Calculated properties

| Crystal | Space group | Method | Remark | Energy of mixing from Ba6HfO8 and Pb6HfO8 in the Fm-3m structure [meV/atom] |
|---|---|---|---|---|
| Ba₂Pb₄HfO₈ (barium lead hafnium oxide) | I4/mmm | WC | doubtful: it includes the strain energy of another functional's geometry | -13.24 |